Relaxed structures from a DFT study of the reaction O-SiHCl2* + H2 → O-SiH2Cl* + HCl (co-reactant's ligand exchange; following O-H* + SiHCl3 → O-SiHCl2* + HCl; the grafted Si is bonded to one O of the surface) on α-cristobalite SiO2(101) with 4.9 single silanols per nm²

They can include metastable forms, forms that only their symmetry keeps from distorting, and reference structures, such as a clean host or a free molecule. Many lattices were held, and may come from another functional. Learned potentials proposed many of the starting structures, and made any amorphous part.

A slab (1 Cl, 17 H, 64 O and 33 Si atoms), relaxed in r2SCAN+rVV10 with the first 40 atoms held:
115
Lattice="12.8567 0 0 -2.0524 12.6918 0 0 0 27.5" pbc="T T F"
H 7.08 2.814 6
H 3.353 5.987 6
H -0.375 9.16 6
H 8.755 12.333 6
H 1.73 0.184 6.474
H 10.859 3.357 6.474
H 7.132 6.53 6.474
H 3.405 9.703 6.474
O 5.86 1.102 7.332
O 2.133 4.275 7.332
O 11.262 7.448 7.332
O 7.535 10.621 7.332
Si 6.589 2.542 7.355
Si 2.862 5.715 7.355
Si -0.866 8.888 7.355
Si 8.264 12.061 7.355
Si 2.254 0.294 7.843
O 9.266 0.518 7.774
Si 11.383 3.467 7.843
O 5.539 3.691 7.774
Si 7.656 6.64 7.843
O 1.812 6.864 7.774
Si 3.929 9.813 7.843
O 10.942 10.037 7.774
O 0 2.816 7.898
O 9.129 5.989 7.898
O 5.402 9.162 7.898
O 1.675 12.335 7.898
Si 5.232 0.017 8.345
O 2.383 1.84 8.29
Si 1.505 3.19 8.345
O 11.512 5.013 8.29
Si 10.634 6.363 8.345
O 7.785 8.186 8.29
Si 6.907 9.536 8.345
O 4.058 11.358 8.29
O 7.806 2.577 8.414
O 4.078 5.75 8.414
O 0.351 8.923 8.414
O 9.48 12.096 8.414
Si 9.108 1.721 8.85
O 10.409 2.677 8.865
Si 5.377 4.891 8.854
O 6.679 5.848 8.866
Si 1.651 8.067 8.858
O 2.955 9.02 8.867
Si 10.777 11.238 8.852
O -0.773 12.189 8.868
O 5.263 0.637 9.833
O 1.536 3.834 9.822
O 10.667 7.013 9.819
O 6.909 10.168 9.832
O 5.186 4.294 10.344
O 10.538 10.669 10.344
O 8.933 1.151 10.351
O 1.454 7.516 10.366
O 0.108 2.142 11.229
O 9.175 5.357 11.204
Si 4.592 0.392 11.276
Si 0.871 3.573 11.263
Si 9.979 6.763 11.251
O 5.455 8.531 11.284
Si 6.255 9.939 11.288
O 1.739 11.675 11.255
O 3.575 1.607 11.591
O -0.164 4.768 11.595
O 8.968 7.974 11.584
O 5.26 11.165 11.633
Si 9.419 1.392 11.877
Si 5.659 4.513 11.879
Si 1.918 7.698 11.911
Si 11.046 10.852 11.871
O -0.341 10.213 12.03
O 10.881 0.767 12.142
O 7.137 3.913 12.13
O 3.39 7.086 12.142
O 9.541 2.96 12.241
O 5.769 6.083 12.229
O 2.021 9.256 12.342
O -1.668 12.412 12.271
O 5.746 0.415 12.412
Si 12.436 1.116 12.376
O 2.03 3.601 12.391
Si 8.679 4.32 12.355
O 11.132 6.756 12.386
Si 4.937 7.458 12.394
O 7.429 9.957 12.401
Si 1.18 10.634 12.369
Si 3.346 2.724 12.744
Si -0.404 5.89 12.742
O 8.353 0.637 12.828
O 4.617 3.722 12.835
O 0.863 6.89 12.838
Si 8.74 9.077 12.75
O 10.015 10.071 12.844
Si 5.054 12.306 12.762
O -0.181 1.813 13.833
O 8.907 5.024 13.81
O 1.317 11.394 13.804
O 5.147 8.071 13.882
H 0.73 1.781 14.161
O 2.998 1.98 14.152
H 9.813 4.978 14.15
O -0.764 5.16 14.154
H 6.061 8.139 14.191
O 8.398 8.332 14.157
O 4.876 11.63 14.209
H 3.322 1.075 14.255
H -0.409 4.274 14.297
H 8.711 7.425 14.264
H 1.773 10.929 14.521
H 6.063 9.974 15.743
Si 4.991 10.979 15.676
Cl 3.212 10.029 16.117
H 5.155 12.04 16.685

A slab (1 Cl, 17 H, 64 O and 33 Si atoms), relaxed in r2SCAN+rVV10 with the first 40 atoms held:
115
Lattice="12.8567 0 0 -2.0524 12.6918 0 0 0 27.5" pbc="T T F"
H 7.08 2.814 6
H 3.353 5.987 6
H -0.375 9.16 6
H 8.755 12.333 6
H 1.73 0.184 6.474
H 10.859 3.357 6.474
H 7.132 6.53 6.474
H 3.405 9.703 6.474
O 5.86 1.102 7.332
O 2.133 4.275 7.332
O 11.262 7.448 7.332
O 7.535 10.621 7.332
Si 6.589 2.542 7.355
Si 2.862 5.715 7.355
Si -0.866 8.888 7.355
Si 8.264 12.061 7.355
Si 2.254 0.294 7.843
O 9.266 0.518 7.774
Si 11.383 3.467 7.843
O 5.539 3.691 7.774
Si 7.656 6.64 7.843
O 1.812 6.864 7.774
Si 3.929 9.813 7.843
O 10.942 10.037 7.774
O 0 2.816 7.898
O 9.129 5.989 7.898
O 5.402 9.162 7.898
O 1.675 12.335 7.898
Si 5.232 0.017 8.345
O 2.383 1.84 8.29
Si 1.505 3.19 8.345
O 11.512 5.013 8.29
Si 10.634 6.363 8.345
O 7.785 8.186 8.29
Si 6.907 9.536 8.345
O 4.058 11.358 8.29
O 7.806 2.577 8.414
O 4.078 5.75 8.414
O 0.351 8.923 8.414
O 9.48 12.096 8.414
Si 10.774 11.237 8.849
Si 9.109 1.721 8.851
O 10.41 2.678 8.864
Si 5.378 4.892 8.853
O 6.68 5.849 8.865
Si 1.651 8.065 8.856
O 2.953 9.021 8.867
O -0.773 12.186 8.869
O 5.251 0.632 9.84
O 1.539 3.832 9.824
O 10.676 7.017 9.817
O 6.913 10.17 9.83
O 5.192 4.301 10.345
O 10.517 10.66 10.335
O 8.941 1.154 10.353
O 1.459 7.496 10.358
O 0.137 2.123 11.234
O 9.202 5.344 11.192
Si 9.994 6.755 11.248
Si 4.603 0.402 11.299
Si 0.882 3.562 11.268
O 5.454 8.542 11.289
Si 6.264 9.944 11.288
O 1.754 11.682 11.296
O 3.597 1.62 11.635
O -0.163 4.747 11.604
O 8.972 7.956 11.584
O 5.277 11.175 11.632
Si 9.438 1.388 11.878
Si 5.682 4.53 11.873
Si 1.927 7.68 11.9
Si 11.042 10.827 11.855
O -0.348 10.167 11.978
O 10.901 0.761 12.132
O 7.157 3.918 12.115
O 3.402 7.077 12.137
O 9.561 2.956 12.246
O 5.797 6.1 12.221
Si 8.699 4.317 12.348
O 2.018 9.24 12.32
Si 1.161 10.608 12.349
O -1.656 12.382 12.262
O 5.766 0.42 12.426
Si 12.458 1.093 12.375
O 2.04 3.604 12.397
O 11.148 6.752 12.382
Si 4.947 7.463 12.396
O 7.443 9.949 12.395
Si -0.395 5.878 12.743
Si 8.744 9.06 12.75
O 8.374 0.639 12.832
Si 3.369 2.758 12.77
O 4.641 3.754 12.839
O 0.879 6.871 12.835
O 10.027 10.046 12.846
Si 5.076 12.309 12.769
O -0.156 1.775 13.836
O 8.919 5.032 13.799
O 1.269 11.353 13.792
O 5.141 8.071 13.888
H 0.755 1.741 14.166
O 3.015 2.084 14.207
H 9.819 4.976 14.153
O -0.758 5.164 14.163
H 8.684 7.391 14.242
H 6.054 8.174 14.191
O 8.403 8.311 14.154
O 4.947 11.609 14.214
H -0.38 4.293 14.33
H 3.597 1.397 14.556
H 1.023 10.867 14.584
H 3.223 10.08 15.326
Si 4.168 11.182 15.56
Cl 5.129 0.1 16.26
H 5.156 10.858 16.601

A slab (1 Cl, 17 H, 64 O and 33 Si atoms), relaxed in r2SCAN+rVV10 with the first 40 atoms held:
115
Lattice="12.8567 0 0 -2.0524 12.6918 0 0 0 27.5" pbc="T T F"
H 7.08 2.814 6
H 3.353 5.987 6
H -0.375 9.16 6
H 8.755 12.333 6
H 1.73 0.184 6.474
H 10.859 3.357 6.474
H 7.132 6.53 6.474
H 3.405 9.703 6.474
O 5.86 1.102 7.332
O 2.133 4.275 7.332
O 11.262 7.448 7.332
O 7.535 10.621 7.332
Si 6.589 2.542 7.355
Si 2.862 5.715 7.355
Si -0.866 8.888 7.355
Si 8.264 12.061 7.355
Si 2.254 0.294 7.843
O 9.266 0.518 7.774
Si 11.383 3.467 7.843
O 5.539 3.691 7.774
Si 7.656 6.64 7.843
O 1.812 6.864 7.774
Si 3.929 9.813 7.843
O 10.942 10.037 7.774
O 0 2.816 7.898
O 9.129 5.989 7.898
O 5.402 9.162 7.898
O 1.675 12.335 7.898
Si 5.232 0.017 8.345
O 2.383 1.84 8.29
Si 1.505 3.19 8.345
O 11.512 5.013 8.29
Si 10.634 6.363 8.345
O 7.785 8.186 8.29
Si 6.907 9.536 8.345
O 4.058 11.358 8.29
O 7.806 2.577 8.414
O 4.078 5.75 8.414
O 0.351 8.923 8.414
O 9.48 12.096 8.414
Si 9.107 1.721 8.85
Si 10.774 11.239 8.85
O 10.409 2.676 8.865
Si 5.379 4.892 8.851
O 6.68 5.849 8.865
Si 1.651 8.066 8.858
O 2.954 9.021 8.866
O -0.772 12.187 8.869
O 5.264 0.634 9.837
O 1.54 3.817 9.833
O 10.673 7.016 9.817
O 6.91 10.17 9.83
O 8.928 1.147 10.348
O 5.195 4.298 10.343
O 10.511 10.679 10.341
O 1.46 7.503 10.362
O 0.125 2.107 11.237
O 9.216 5.333 11.197
Si 4.608 0.389 11.286
Si 0.883 3.539 11.275
Si 10 6.749 11.252
O 5.471 8.532 11.293
Si 6.27 9.94 11.292
O 1.757 11.672 11.278
O 3.594 1.606 11.611
O -0.15 4.731 11.621
O 8.976 7.945 11.598
O 5.275 11.163 11.644
Si 9.429 1.371 11.871
Si 5.693 4.523 11.869
Si 1.935 7.684 11.905
O -0.336 10.177 11.949
Si 11.051 10.825 11.858
O 10.89 0.727 12.108
O 7.167 3.91 12.112
O 3.41 7.074 12.127
O 9.568 2.937 12.242
O 5.8 6.089 12.227
Si 8.711 4.302 12.349
O 2.03 9.242 12.33
O -1.647 12.379 12.299
O 5.761 0.416 12.423
Si 12.438 1.078 12.374
O 2.034 3.548 12.415
O 11.161 6.746 12.378
Si 4.953 7.456 12.399
O 7.455 9.952 12.391
Si 1.169 10.604 12.355
Si -0.384 5.875 12.748
O 8.366 0.63 12.832
Si 3.388 2.734 12.758
O 4.653 3.736 12.832
O 0.892 6.863 12.835
Si 8.752 9.059 12.755
O 10.039 10.038 12.845
Si 5.067 12.299 12.777
O -0.221 1.777 13.836
O 8.931 5.007 13.804
O 5.138 8.058 13.893
O 1.281 11.222 13.852
H 0.902 12.091 14.019
H 0.664 1.721 14.22
O 3.09 2.014 14.191
H 9.835 4.965 14.151
O -0.755 5.167 14.169
H 6.047 8.175 14.201
O 8.401 8.327 14.165
O 4.916 11.611 14.222
H -0.39 4.29 14.332
H 8.709 7.42 14.281
H 3.835 1.694 14.717
H 3.221 10.196 15.518
Si 4.166 11.313 15.621
Cl 5.146 0.307 16.191
H 5.18 11.125 16.671

A slab (1 Cl, 17 H, 64 O and 33 Si atoms), relaxed in r2SCAN+rVV10 with the first 40 atoms held:
115
Lattice="12.8567 0 0 -2.0524 12.6918 0 0 0 27.5" pbc="T T F"
H 7.08 2.814 6
H 3.353 5.987 6
H -0.375 9.16 6
H 8.755 12.333 6
H 1.73 0.184 6.474
H 10.859 3.357 6.474
H 7.132 6.53 6.474
H 3.405 9.703 6.474
O 5.86 1.102 7.332
O 2.133 4.275 7.332
O 11.262 7.448 7.332
O 7.535 10.621 7.332
Si 6.589 2.542 7.355
Si 2.862 5.715 7.355
Si -0.866 8.888 7.355
Si 8.264 12.061 7.355
Si 2.254 0.294 7.843
O 9.266 0.518 7.774
Si 11.383 3.467 7.843
O 5.539 3.691 7.774
Si 7.656 6.64 7.843
O 1.812 6.864 7.774
Si 3.929 9.813 7.843
O 10.942 10.037 7.774
O 0 2.816 7.898
O 9.129 5.989 7.898
O 5.402 9.162 7.898
O 1.675 12.335 7.898
Si 5.232 0.017 8.345
O 2.383 1.84 8.29
Si 1.505 3.19 8.345
O 11.512 5.013 8.29
Si 10.634 6.363 8.345
O 7.785 8.186 8.29
Si 6.907 9.536 8.345
O 4.058 11.358 8.29
O 7.806 2.577 8.414
O 4.078 5.75 8.414
O 0.351 8.923 8.414
O 9.48 12.096 8.414
Si 10.775 11.237 8.849
Si 9.109 1.721 8.851
O 10.41 2.678 8.865
Si 5.379 4.892 8.852
O 6.68 5.849 8.865
Si 1.651 8.065 8.855
O 2.954 9.022 8.868
O -0.772 12.187 8.87
O 5.248 0.634 9.839
O 1.536 3.834 9.823
O 10.673 7.019 9.816
O 6.912 10.17 9.83
O 5.194 4.3 10.345
O 10.525 10.656 10.335
O 8.943 1.152 10.353
O 1.456 7.494 10.355
O 0.131 2.132 11.239
O 9.197 5.352 11.198
Si 9.991 6.763 11.249
Si 4.603 0.411 11.3
Si 0.879 3.569 11.267
O 5.456 8.547 11.296
Si 6.265 9.949 11.29
O 1.755 11.691 11.306
O 3.596 1.629 11.633
O -0.165 4.756 11.605
O 8.971 7.965 11.588
O 5.279 11.182 11.633
Si 9.44 1.391 11.877
Si 5.683 4.531 11.874
Si 1.93 7.681 11.894
Si 11.049 10.831 11.854
O -0.341 10.171 11.989
O 10.902 0.763 12.14
O 7.157 3.919 12.121
O 3.403 7.072 12.127
O 9.562 2.96 12.239
O 5.799 6.102 12.218
O 2.027 9.241 12.31
O -1.65 12.388 12.253
O 5.771 0.435 12.421
Si 12.46 1.095 12.378
O 2.039 3.615 12.394
Si 8.699 4.319 12.351
O 11.146 6.761 12.382
Si 4.945 7.463 12.396
O 7.445 9.959 12.396
Si 1.17 10.608 12.355
Si -0.396 5.889 12.742
O 8.376 0.645 12.834
Si 3.365 2.767 12.768
O 4.641 3.758 12.84
O 0.88 6.879 12.833
Si 8.747 9.071 12.752
O 10.03 10.055 12.846
Si 5.076 12.318 12.766
O -0.146 1.765 13.842
O 8.923 5.026 13.805
O 1.29 11.337 13.806
O 5.125 8.061 13.894
H 0.769 1.736 14.163
O 3.002 2.094 14.203
H 9.828 4.977 14.151
O -0.762 5.183 14.164
H 6.033 8.185 14.2
O 8.407 8.331 14.161
O 4.931 11.615 14.209
H 8.693 7.413 14.257
H -0.356 4.33 14.357
H 3.596 1.424 14.567
H 1.056 10.834 14.59
H 3.237 10.26 15.552
Si 4.197 11.373 15.623
Cl 5.192 0.373 16.165
H 5.211 11.167 16.669

A slab (1 Cl, 17 H, 64 O and 33 Si atoms), relaxed in r2SCAN+rVV10 with the first 40 atoms held:
115
Lattice="12.8567 0 0 -2.0524 12.6918 0 0 0 27.5" pbc="T T F"
H 7.08 2.814 6
H 3.353 5.987 6
H -0.375 9.16 6
H 8.755 12.333 6
H 1.73 0.184 6.474
H 10.859 3.357 6.474
H 7.132 6.53 6.474
H 3.405 9.703 6.474
O 5.86 1.102 7.332
O 2.133 4.275 7.332
O 11.262 7.448 7.332
O 7.535 10.621 7.332
Si 6.589 2.542 7.355
Si 2.862 5.715 7.355
Si -0.866 8.888 7.355
Si 8.264 12.061 7.355
Si 2.254 0.294 7.843
O 9.266 0.518 7.774
Si 11.383 3.467 7.843
O 5.539 3.691 7.774
Si 7.656 6.64 7.843
O 1.812 6.864 7.774
Si 3.929 9.813 7.843
O 10.942 10.037 7.774
O 0 2.816 7.898
O 9.129 5.989 7.898
O 5.402 9.162 7.898
O 1.675 12.335 7.898
Si 5.232 0.017 8.345
O 2.383 1.84 8.29
Si 1.505 3.19 8.345
O 11.512 5.013 8.29
Si 10.634 6.363 8.345
O 7.785 8.186 8.29
Si 6.907 9.536 8.345
O 4.058 11.358 8.29
O 7.806 2.577 8.414
O 4.078 5.75 8.414
O 0.351 8.923 8.414
O 9.48 12.096 8.414
Si 9.11 1.723 8.846
O 10.41 2.679 8.864
Si 5.378 4.891 8.853
O 6.679 5.848 8.865
Si 1.649 8.065 8.856
O 2.953 9.02 8.867
Si 10.776 11.237 8.852
O -0.772 12.187 8.868
O 5.264 0.619 9.845
O 1.539 3.831 9.824
O 10.67 7.02 9.816
O 6.905 10.166 9.833
O 8.942 1.153 10.344
O 5.19 4.294 10.343
O 10.533 10.669 10.344
O 1.442 7.502 10.358
O 0.132 2.123 11.233
O 9.179 5.364 11.192
Si 9.986 6.767 11.248
Si 4.605 0.383 11.296
Si 0.88 3.56 11.266
O 5.448 8.538 11.296
Si 6.257 9.941 11.293
O 1.738 11.673 11.291
O 3.597 1.605 11.611
O -0.165 4.744 11.603
O 8.976 7.975 11.589
O 5.275 11.176 11.647
Si 9.435 1.406 11.865
Si 5.675 4.517 11.874
Si 1.918 7.672 11.898
Si 11.041 10.839 11.871
O -0.348 10.184 12.017
O 10.89 0.766 12.128
O 7.152 3.91 12.118
O 3.391 7.059 12.109
O 9.571 2.975 12.22
O 5.786 6.087 12.22
Si 8.692 4.324 12.342
O 2.014 9.229 12.334
O -1.662 12.396 12.28
O 5.745 0.388 12.445
Si 12.444 1.103 12.378
O 2.042 3.596 12.393
O 11.143 6.749 12.379
Si 4.931 7.45 12.39
O 7.432 9.947 12.403
Si 1.171 10.604 12.364
Si -0.403 5.873 12.743
O 8.347 0.685 12.809
Si 3.364 2.734 12.752
O 4.634 3.732 12.835
O 0.872 6.865 12.838
Si 8.74 9.07 12.764
Si 5.08 12.317 12.779
O 10.018 10.062 12.854
O -0.181 1.8 13.835
O 8.914 5.027 13.799
O 1.311 11.345 13.813
O 5.091 8.039 13.89
H 9.817 4.979 14.147
H 0.727 1.767 14.172
O 3.019 2.01 14.172
O -0.768 5.152 14.159
H 8.682 7.391 14.244
H 5.99 8.149 14.226
O 8.406 8.314 14.164
O 4.976 11.656 14.248
H 3.419 1.145 14.325
H -0.423 4.262 14.303
H 1.328 10.786 14.594
Cl 7.804 11.749 15.369
Si 5.809 11.358 15.613
H 5.665 9.935 15.962
H 5.308 12.241 16.682
